DFT results

HSE06 hybrid DFT predicts that the (As_N–Cd_Ga) defect complex in GaN (charge 0, spin 1/2, about Cs symmetry, nucleus: Ga with 4 N at 1.91 to 1.97 Å, 3.31 Å from the atom with the most spin) has a nuclear quadrupole coupling constant (NQCC) of gallium-69 of -10.6 MHz, an electric field gradient asymmetry parameter of 0.09, a Voronoi spin population of the atom of -0.001 electrons, a spin-up minus spin-down s occupation in the atom's PAW sphere of -0.001 electrons and a p-projected spin magnetization within the atom's PAW sphere of -0.001 electrons.
PBEsol on HSE06 geometries predicts that Se_O in monoclinic Ga₂O₃ (charge +1, spin 1/2, on the O site with 3 Ga at a mean 1.91 Å, about C1 symmetry, nucleus: Ga with 3 O at 1.81 to 1.83 Å and 1 Se at 2.32 Å, 2.32 Å from the atom with the most spin) (remark: this charge is never the stable one) has a nuclear quadrupole coupling constant (NQCC) of gallium-69 of 34.2 MHz and a Voronoi spin population of the atom of 0.002 electrons.